an unsupported (101) thin film of I41/amd anatase TiO$_{2}$ with a thickness of 6 metal-atom layers (2×1 cell, bare, doped with 1 Hf for Ti per 39 Å² cell, dopants in the middle layers) was studied in LDA on r2SCAN+rVV10 geometries (remark: not checked against measurements), where its solution energy (taking up monoclinic HfO2 and giving off rutile TiO2) equals 0.519 eV per Hf and its absolute value of the change in the vacuum potential jump on dopant incorporation equals 0.08 eV.